DFT results

Q: What does rev-vdW-DF2 give for the band of the rock of CH3 bonded to Si (mixed with the motion of the slab's own bonds; the 3rd highest in wavenumber of 3 such; one mode per cell) at the reacting site after the step O-H* + SiMe3(NMe2) → O-SiMe3* + HNMe2 on α-cristobalite SiO2(101) with 4.9 single silanols per nm² (1.6 nm² cell) (remark: such values missed their lab check in r2SCAN+rVV10; the product may have lower forms; less sure, as it couples to atoms that were held)?
A: The harmonic frequency is 665 cm-1.